Within rev-vdW-DF2, atomic O adlayer on Si-terminated Mo<sub>5</sub>Si<sub>3</sub>(110) (cell cross-section 1.01 nm^2) (remark: the surface itself rearranges; at best metastable in rev-vdW-DF2) is found to have a Φ(θ = 23.9 nm⁻²) of 6.23 eV and a Bader net charge per adsorbed species (mean) at 23.9/nm² of -1.39 e.
Within r²SCAN+rVV10, S-adsorbed Mo(100) (θ = 2.5 S/nm², initially adsorbate-free surface) (0.79 nm^2 surface supercell) (remark: r2SCAN+rVV10's magnetism here may be an artefact; this method missed its lab check on level shifts) is found to have a work function Φ of 4.06 eV and a change in work function from the unmodified surface of -0.09 eV.
Within r2SCAN, a substrate-free layer, 0.66 nm thick, parallel to the (111) plane of Rh [#225] (slab of 3 atomic layers, ordered O adlayer (8 atoms/nm²) on the top surface) (remark: this method missed its lab check on elements' work functions; magnetic here, unlike the bulk, perhaps spuriously) is found to have a mean work function φ (upper and lower surfaces) of 5.60 eV.
Within r²SCAN+rVV10, originally adsorbate-free NiSi(010) (space group setting Pnma, shortest cell edge b) after an uptake of 7.1 F atoms/nm² (1.13 nm^2 surface supercell) (remark: a rebuilt layer, which a real surface needn't reach; the starting surface has a lower form) is found to have a work function Φ of 6.16 eV and a change in work function from the unmodified surface of 1.38 eV.
single Pt atom on freestanding pristine monolayer TiS<sub>2</sub> in the 1T phase (adsorbed state, 48-atom supercell of the sheet) was studied in r²SCAN+rVV10, where its φ on the metal-atom side equals 5.70 eV.
O adatom layer on RhAl(110) terminated by both Al and Rh atoms (cell cross-section 1.01 nm^2) was studied in rev-vdW-DF2 (remark: the surface itself rearranges; at best metastable in rev-vdW-DF2; may be far too high, as forms that rebuild the surface were set aside), where its Φ(θ = 15.8 nm⁻²) equals 5.63 eV and its Bader net charge per adsorbed species (mean) at 15.8/nm² equals -1.43 e.
Within r²SCAN+rVV10, H/RuAl(110) with 8.0 H atoms nm⁻² adsorbed on the originally clean surface (1.00 nm^2 surface supercell) (remark: r2SCAN+rVV10's magnetism here may be an artefact; this method missed its lab check on level shifts) is found to have a work function Φ of 4.92 eV and a change in work function from the unmodified surface of 0.09 eV.
one platinum atom on free-standing graphene with a six-atom hole (one ring) whose 6 rim atoms are replaced by nitrogen (adsorbed state, 66-atom supercell of the sheet) was studied in r²SCAN+rVV10, where its φ on the metal-atom side equals 4.12 eV.
Within PBEsol on rescaled r²SCAN geometries, a substrate-free layer, 1.11 nm thick, parallel to the (111) plane of Ir [#225] (slab of 5 atomic layers, ordered H adlayer (7.8 atoms/nm²) on the top surface) (remark: this method missed its lab check on elements' work functions) is found to have a mean work function φ (upper and lower surfaces) of 5.57 eV.
an adlayer of Me-amd on Al-terminated θ-CuAl2(001) (1.83 nm² cell, Me-amd: N,N'-dimethylacetamidinate) was studied in rev-vdW-DF2 (remark: the surface itself rearranges; a forced packing, past saturation), where its Φ(θ = 4.4 nm⁻²) equals 1.83 eV and its Bader net charge per adsorbed species (mean) at 4.4/nm² equals -1.00 e.
a rearranged form of bare C54-TiSi2(001), after adsorbing 5.1 H per nm² (1.57 nm^2 surface supercell) was studied in RPBE//r²SCAN+rVV10, where its work function Φ equals 4.40 eV and its change in work function from the unmodified surface equals 0.10 eV.
Within rev-vdW-DF2, TiN(100) slab with N/Ti termination and a NH<sub>2</sub> adsorbate layer (cell cross-section 1.07 nm^2) is found to have a Φ(θ = 12.1 nm⁻²) of 2.99 eV and a Bader net charge per adsorbed species (mean) at 12.1/nm² of -0.49 e.
Within rev-vdW-DF2, a layer of adsorbed C5H7O2 on a Ru(10-11) slab (0.93 nm² cell, acac: acetylacetonate) is found to have a Φ(θ = 4.3 nm⁻²) of 3.24 eV and a Bader net charge per adsorbed species (mean) at 4.3/nm² of -0.68 e.
A free-standing 0.21 nm thick (110) film of IrAl [Pm-3m] (1 atomic layer) was studied in r2SCAN (remark: this method missed its lab check on elements' work functions; magnetic here, unlike the bulk, perhaps spuriously), where its work function equals 5.22 eV.
one Rh atom on free-standing graphene with a single C vacancy (where it lands, in a periodic sheet of 71 atoms) was studied in r²SCAN+rVV10, where its φ on the metal-atom side equals 3.93 eV.
A substrate-free layer, 1.24 nm thick, parallel to the (110) plane of CoSi [#198] (24-atomic-layer slab, Si-terminated on both sides, each cut 0.58 Å above the next Co/Si layer) was studied in PBEsol on rescaled r²SCAN geometries (remark: this method missed its lab check on elements' work functions), where its work function equals 5.03 eV.